DFT results

* cubic O3 Pb1 Ra1 (Pm3̄m, #221): r²SCAN+rVV10 density 9.92 g/cm3, decomposition energy ΔEd (compound minus competing phases) -39 meV/atom, cohesive energy 4.59 eV/atom, density of states at the Fermi energy 0.11 per eV per atom
* cubic yttrium oxyfluoride (F4̄3m, #216): DFT (r2SCAN) density 5.28 g/cm3, decomposition energy ΔEd (compound minus competing phases) 47 meV/atom, cohesive energy 6.78 eV/atom; vs experiment: YOF (rhombohedral, R-3m): density = 5.23 g/cm³ (powder, X-ray density, X-ray diffraction)